Simulation summary

With RPBE, we obtain for a nearest-neighbor C_{B}–Be_{B} pair in h-BN [P6_3/mmc] (at the measured lattice, charge -1, Cs symmetry, atom: the defect's C, with 3 N as neighbours) a single-atom (Einstein) wavenumber (stiffest axis, with all other atoms held) of 1192 cm-1.